First-principles data

Li2 S4 Sn1 Zn1 in I-4, no. 82
functional: HSE06 hybrid DFT
calculated electronic band gap: 3.34 eV
measured: Li2 S4 Sn1 Zn1 (phase not stated): band gap 2.87 eV

As1 P4 Y1 in P2<sub>1</sub>/m, no. 11
functional: r2SCAN meta-GGA
calculated electronic band gap: 0.44 eV